Simulation summary

HSE06 with spin-orbit coupling where it matters, at 300 K predicts that Mg3Be8Al6Ge2N16 (P-3m1) has a density-of-states mass of the electrons in HSE06 of 0.43 mₑ.
HSE06 with spin-orbit coupling where it matters, at 300 K gives Ba2As2O7 (C2/c) (carriers: electrons) a density-of-states mass of the electrons in HSE06 of 0.46 mₑ.
HSE06 with spin-orbit coupling where it matters, at 300 K gives Mg7Zn5O12 (P4/mmm) a density-of-states mass of the electrons in HSE06 of 0.29 mₑ.
HSE06 with spin-orbit coupling where it matters, at 300 K predicts that Sr3W2O9 (C2/c) has a density-of-states mass of the electrons in HSE06 of 1.28 mₑ.
HSE06 with spin-orbit coupling where it matters, at 300 K gives BaMg3Ga2Ge2O10Cl2 (P2_1/m) a density-of-states mass of the electrons in HSE06 of 0.38 mₑ.
HSE06 with spin-orbit coupling where it matters, at 300 K gives Be2GeSi7O18 (P1) (carriers: electrons) a density-of-states mass of the electrons in HSE06 of 0.68 mₑ.
HSE06 with spin-orbit coupling where it matters, at 300 K gives Mg2ZnO3 (P-3m1) a density-of-states mass of the electrons in HSE06 of 0.33 mₑ.
HSE06 with spin-orbit coupling where it matters, at 300 K predicts that Po4O4(SeO3)(TeO3)3 (P1) (carriers: electrons) has a density-of-states mass of the electrons in HSE06 of 0.70 mₑ.